Au2SbF8 (C2/m), two-dimensional (2D) nanosheet, 2-layer slab; HSE06+D3(BJ) (remark: doubtful: the k-mesh, or the interpolation on it, may be too coarse); work function 8.2 eV
AuAgBa2Sb2 (P-6m2), Ge replacing Sb (next to 3 Ag), substituted fraction x = 1/8; DFT-r2SCAN; substitution energy 1.4 eV